First-principles data

With rev-vdW-DF2, we obtain for the cyclic adsorbate cyclo[C(O)CCHCHCCHCHCH2] on a Rh(211) slab a sum of net atomic Bader charges over the adsorbate of -0.85 e, a work function change upon adsorption at one adsorbate per 1.07 nm² of -0.64 eV and a highest harmonic vibrational frequency of the adsorbate of 3037 cm^-1.